{"formula": "Ti2InN", "sg": "C2/m, no. 12", "xc": "SG4", "density of states within about 0.4 eV of the Fermi level [states/eV per atom]": 0.568}
{"formula": "Pd2InF8", "sg": "C2/m, no. 12", "xc": "DFT-r2SCAN", "density of states within about 0.4 eV of the Fermi level [states/eV per atom]": 0.224}
{"formula": "Ag5Si", "sg": "Amm2, no. 38", "xc": "DFT-r2SCAN", "density of states within about 0.4 eV of the Fermi level [states/eV per atom]": 0.316}
{"formula": "La2Co4Si3Ge", "sg": "Amm2", "xc": "DFT-PBEsol", "remark": "doubtful: it relaxed to a cell whose proportions differ from the given one's by over 8%", "density of states within about 0.4 eV of the Fermi level [states/eV per atom]": 0.799, "shear modulus (Hill average) [GPa]": 76.62, "Young's modulus (Hill average) [GPa]": 191.8, "highest zone-centre vibration of the computed cell [cm⁻¹]": 385.4, "energy of mixing from LaCo2Ge2 and LaCo2Si2 in the I4/mmm structure [meV/atom]": -0.698, "Poisson's ratio (Hill average)": 0.252}
{"formula": "TaSi2C3", "sg": "P63mc", "xc": "r2SCAN+SOC", "density of states within about 0.4 eV of the Fermi level [states/eV per atom]": 0.257}
{"formula": "VRuCoPt", "sg": "P-1, no. 2", "xc": "DFT-PBEsol", "density of states within about 0.4 eV of the Fermi level [states/eV per atom]": 0.845}
{"formula": "Pt4Pd6LiAu", "sg": "I4/mmm, no. 139", "xc": "HSE12s", "density of states within about 0.4 eV of the Fermi level [states/eV per atom]": 0.862}
{"formula": "SnGe8Pb3", "sg": "Pmm2, no. 25", "case": "at 0.5 GPa", "xc": "DFT-HSE06", "density of states within about 0.4 eV of the Fermi level [states/eV per atom]": 0.114}
{"formula": "NbCo5", "sg": "Cmmm, no. 65", "xc": "DFT-PBEsol", "density of states within about 0.4 eV of the Fermi level [states/eV per atom]": 1.154, "spin polarisation near the Fermi level [%]": -32.35, "highest zone-centre vibration of the computed cell [cm⁻¹]": 280.2, "largest spin moment on one atom [μB]": 1.243}
{"formula": "TiMoN2", "sg": "P-6", "case": "on the lattice of ZrMoN2", "xc": "r2SCAN-L", "density of states within about 0.4 eV of the Fermi level [states/eV per atom]": 0.266}
{"formula": "Cu2HgSnSeSTe2", "sg": "P1, no. 1", "xc": "mBEEF", "density of states within about 0.4 eV of the Fermi level [states/eV per atom]": 0.123}
{"formula": "TaNb2W3", "sg": "P2/m, no. 10", "xc": "DFT-PBEsol", "density of states within about 0.4 eV of the Fermi level [states/eV per atom]": 0.734, "highest zone-centre vibration of the computed cell [cm⁻¹]": 270.6}